Computed values

1. CaGe(PO4)2 [C2/c], electrons: HSE06+SOC Seebeck coefficient at 300 K (doping 1e+18 per cm³) -443 μV/K, Seebeck coefficient at 300 K (doping 1e+19 per cm³) -250 μV/K, Seebeck coefficient at 300 K (doping 1e+20 per cm³) -93 μV/K, Seebeck coefficient at 300 K (doping 1e+21 per cm³) -51 μV/K
2. Se₆TeTi₂ [C2/m, No. 12], conduction electrons: r2SCAN+SOC (remark: The undoped crystal's own electrons and holes change the coefficient by 10 μV/K or more up to 10¹⁹ per cm³ at 300 K, up to 10²⁰ at 600 K and up to 10²¹ at 900 K, and the second set's often at heavier doping and lower temperature too. Those values, of which some even have their sign reversed, hang on the gap, and on giving electrons and holes the same relaxation time. r2SCAN usually makes a gap too narrow. HSE06 gives these bands a gap of 0.38 eV) highest power factor over relaxation time (with a coefficient of at least 100 microvolt per K, 300 K) 17 ×10¹⁰ W/(m K² s)